formula & case & method & remark & ΔE vs. Pca2_1 [meV per formula unit] \\
\hline
antipolar Pbca phase of ZrO2 with 6.25% cation-site La and 3.12% anion-site Cl substitution & unstressed, disorder represented by a single Zr30La2O62Cl2 quasirandom cell & r2SCAN+rVV10 & not checked against measurements & -14.4 \\
antipolar orthorhombic (Pbca) ZrO2 doped with 18.8 cat.% Tm, charge-compensated by oxygen vacancies on 4.69% of the O sites & unstressed, disorder represented by a single Zr26Tm6O61 quasirandom cell & LDA & not checked against measurements; the polar phase is strongly distorted; a more distorted form of the stress-free antipolar phase is lower & 2.3 \\